HISS predicts that a-InGaZnO (In:Ga:Zn = 5:1:3) with one O atom replaced by N (O site, d(Zn–O) = 1.91, 1.99 Å and d(In–O) = 2.25 Å in the defect-free cell) (remark: a learned potential made the glass; not checked against measurements, and a related check on crystals missed; one site in one model) has a transition level below conduction band (+1/-1) of 0.53 eV.

HSE06 (relaxed in HSE06) predicts that interstitial oxygen in amorphous indium gallium zinc oxide (In:Ga:Zn = 4:1:1) (site hosting a peroxo group at defect charge 0, one O bound to two In (2.15, 2.37 Å) and the other to three In (2.15, 2.28, 2.38 Å)) (remark: a learned potential made the glass; not checked against measurements, and a related check on crystals missed; one site in one model; includes a lasting rearrangement of the glass) has a transition level below conduction band (0/-1) of 0.58 eV, a transition level below conduction band (-1/-2) of 1.10 eV, a transition level above valence band (0/-2) of 1.42 eV, a transition level above valence band (0/-1) of 1.68 eV and a transition level above valence band (-1/-2) of 1.16 eV.

HISS gives F on O's site in amorphous InGaZnO4 of low density (5.24 g/cm³) (at an O site originally bonded to Zn at 1.99 Å, Zn at 2.00 Å, In at 2.05 Å, In at 2.16 Å) (remark: a learned potential made the glass; not checked against measurements; one site in one model; one of its charges may have a lower form; the ion has left its site, so it's more like an interstitial near a neutral vacancy; includes a lasting rearrangement of the glass) a transition level below conduction band (+1/-1) of 0.00 eV.

DFT-HSE06 predicts that interstitial O in amorphous Ga-Zn oxide (Ga:Zn = 1:2) (at a site where it rests at charge 0 as a peroxide ion, with O bonded to Ga at 1.94 Å, Ga at 1.94 Å, and O bonded to Zn at 2.05 Å, Zn at 2.06 Å) (remark: a learned potential made the glass; not checked against measurements, and a related check on crystals missed; the RPA puts such levels lower in energy; one site in one model; a lower form exists; includes a lasting rearrangement of the glass) has a transition level below conduction band (0/-2) of 1.56 eV.

HISS gives interstitial H in amorphous In-Sn oxide (In:Sn = 9:1) (153-atom sample no. 6) (remark: a learned potential made the glass; not checked against measurements) a transition level below conduction band (+1/-1, between each charge's most stable site, counting only the hydride at -1) of -1.22 eV and a transition level below conduction band (+1/-1, between each charge's most stable site) of -0.78 eV.

DFT-HSE06 gives a chromium interstitial defect in ferroelectric LiNbO₃ in #161 (remark: a lower state may be missing; less sure for a partly filled d or f shell; the host's gap is unsure; the guest may have taken a host atom's site; this method missed its lab check) a transition level below conduction band (+3/+2) of 0.79 eV.

HSE06 (relaxed in HSE06) gives O at an interstitial site in amorphous In-Zn oxide (In:Zn = 5:1 at. ratio) (where at net charge 0 the defect is a peroxide dumbbell, its two O ends bound to In at 2.12/2.19 Å and 2.18/2.42 Å respectively) (remark: a learned potential made the glass; not checked against measurements, and a related check on crystals missed; the RPA puts such levels lower in energy; one site in one model) a transition level below conduction band (0/-2) of 0.36 eV.

HISS gives V_O in a-In-Ga-Zn-O (In:Ga:Zn = 2:1:2) (site-averaged value) (remark: a learned potential made the glass; not checked against measurements; leaves out sites that trap nothing, so probably too deep for the whole film; some of its traps are shallow in r2SCAN, and may ionise in a larger cell) a transition level below conduction band (+2/0) of -0.08 eV and a transition level below conduction band (+2/0, after any downhill hop at each charge) of -0.22 eV.